Calculated properties

Q: What does r²SCAN+SOC give for CsGdS4 (space group P4/nbm)?
A: The magnetic anisotropy constant is 0.037 MJ/m³ and the magnetic anisotropy energy is 0.035 meV per magnetic atom.

Q: What does r²SCAN+SOC give for FeNi3Zn2 (space group P4/mmm)?
A: The magnetic anisotropy constant is -0.44 MJ/m³ and the magnetic anisotropy energy is -0.063 meV per magnetic atom.

Q: What does r²SCAN+SOC give for La2Co2P2N (space group C2/m)?
A: The magnetic anisotropy constant is 0.59 MJ/m³, the magnetic anisotropy energy is 0.22 meV per magnetic atom, the magnetic anisotropy field is 5.6 T, the magnetic hardness parameter is 3.23 and the bound on the energy product is 14 kJ/m³.

Task: estimate the r²SCAN+SOC result for NiCu (space group Pnma).
Answer: magnetic anisotropy constant 0.29 MJ/m³, magnetic anisotropy energy 0.039 meV per magnetic atom, magnetic anisotropy field 2.8 T, magnetic hardness parameter 2.34 and bound on the energy product 13 kJ/m³

Task: estimate the r²SCAN+SOC result for TiV2Ga (space group P4_2/mmc).
Answer: magnetic anisotropy constant -0.011 MJ/m³ and magnetic anisotropy energy -0.0020 meV per magnetic atom

Task: estimate the r²SCAN+SOC result for Co14Al (space group P42/mnm).
Answer: magnetic anisotropy constant -1.01 MJ/m³ and magnetic anisotropy energy -0.075 meV per magnetic atom

Q: What does r²SCAN+SOC give for VCrIr2 (space group P4/mmm)?
A: The magnetic anisotropy constant is 2.09 MJ/m³ and the magnetic anisotropy energy is 0.71 meV per magnetic atom.

Q: What does r²SCAN+SOC give for LaCoNiAs2 (space group P4/nmm)?
A: The magnetic anisotropy constant is -0.49 MJ/m³ and the magnetic anisotropy energy is -0.26 meV per magnetic atom.

Task: estimate the r²SCAN+SOC result for MnInGaS4 (space group R3m).
Answer: magnetic anisotropy constant 0.079 MJ/m³ and magnetic anisotropy energy 0.074 meV per magnetic atom

Task: estimate the r²SCAN+SOC result for Ni2Rh3Pt4 (space group C2/m).
Answer: magnetic anisotropy constant 1.53 MJ/m³, magnetic anisotropy energy 0.24 meV per magnetic atom, magnetic anisotropy field 7.4 T, magnetic hardness parameter 2.66 and bound on the energy product 54 kJ/m³

Task: estimate the r²SCAN+SOC result for VFe3Si2 (space group P-3m1).
Answer: magnetic anisotropy constant 0.017 MJ/m³ and magnetic anisotropy energy 0.0034 meV per magnetic atom

Q: What does r²SCAN+SOC give for LiSrVF6 (space group P312)?
A: The magnetic anisotropy constant is -0.20 MJ/m³ and the magnetic anisotropy energy is -0.15 meV per magnetic atom.

Q: What does r²SCAN+SOC give for Nb4MoFe (space group P4/mmm)?
A: The magnetic anisotropy constant is 0.19 MJ/m³ and the magnetic anisotropy energy is 0.12 meV per magnetic atom.

Q: What does r²SCAN+SOC give for GdBiO4 (space group C2/c)?
A: The magnetic anisotropy constant is 0.047 MJ/m³ and the magnetic anisotropy energy is 0.024 meV per magnetic atom.

Task: estimate the r²SCAN+SOC result for Mn4FeCo3 (space group Immm).
Answer: magnetic anisotropy constant 0.48 MJ/m³ and magnetic anisotropy energy 0.036 meV per magnetic atom

Q: What does r²SCAN+SOC give for MnPd5Ga (space group P4/mmm)?
A: The magnetic anisotropy constant is -0.047 MJ/m³ and the magnetic anisotropy energy is -0.032 meV per magnetic atom.

Q: What does r²SCAN+SOC give for CaMnSi (space group P4/nmm)?
A: The magnetic anisotropy constant is 0.28 MJ/m³.

Task: estimate the r²SCAN+SOC result for Fe2Rh5Al (space group Pbam).
Answer: magnetic anisotropy constant 0.83 MJ/m³, magnetic anisotropy energy 0.28 meV per magnetic atom, magnetic anisotropy field 2.0 T, magnetic hardness parameter 0.98 and bound on the energy product 216 kJ/m³

Task: estimate the r²SCAN+SOC result for BaCaMnSe3 (space group Cmcm).
Answer: magnetic anisotropy constant 0.0084 MJ/m³ and magnetic anisotropy energy 0.0086 meV per magnetic atom

Task: estimate the r²SCAN+SOC result for ZrCoPt2 (space group I4/mmm).
Answer: magnetic anisotropy constant 1.41 MJ/m³, magnetic anisotropy energy 0.55 meV per magnetic atom, magnetic anisotropy field 11 T, magnetic hardness parameter 4.06 and bound on the energy product 21 kJ/m³

Q: What does r²SCAN+SOC give for WMo2Fe (space group Cmm2)?
A: The magnetic anisotropy constant is 0.45 MJ/m³ and the magnetic anisotropy energy is 0.17 meV per magnetic atom.

Q: What does r²SCAN+SOC give for Ca2Mn2Ni15 (space group R-3m)?
A: The magnetic anisotropy constant is 1.90 MJ/m³, the magnetic anisotropy energy is 0.17 meV per magnetic atom, the magnetic anisotropy field is 6.0 T, the magnetic hardness parameter is 1.94 and the bound on the energy product is 126 kJ/m³.

Task: estimate the r²SCAN+SOC result for MnScGaS4 (space group Pnma).
Answer: magnetic anisotropy constant 0.015 MJ/m³ and magnetic anisotropy energy 0.014 meV per magnetic atom

Task: estimate the r²SCAN+SOC result for Pd7Pt2 (space group P-31m).
Answer: magnetic anisotropy constant 1.64 MJ/m³, magnetic anisotropy energy 0.15 meV per magnetic atom, magnetic anisotropy field 12 T, magnetic hardness parameter 4.27 and bound on the energy product 23 kJ/m³

Task: estimate the r²SCAN+SOC result for CoFeS4 (space group P2_1/c).
Answer: magnetic anisotropy constant 0.13 MJ/m³ and magnetic anisotropy energy 0.065 meV per magnetic atom

Task: estimate the r²SCAN+SOC result for La2MnIr3Sb4 (space group P-4m2).
Answer: magnetic anisotropy constant -0.13 MJ/m³ and magnetic anisotropy energy -0.18 meV per magnetic atom